DFT results

crystal & system & method & remark & length of the shortest O-H···N H-bond, measured from the surface H atom to the acceptor [Å] & largest Δr(N–O) upon adsorption [Å] & maximum adsorption-induced N–N bond length change [Å] \\
\hline
N2O adsorbed on germanium (100)-(2×1) with one OH and one H on every dimer, the OH groups lined up on the same side of the row & intact molecule, surface coverage 0.78 nm^-2 & r²SCAN+rVV10 & at best metastable, as a reacted form is lower in r2SCAN+rVV10 & 2.12 & -0.007 & 0.001 \\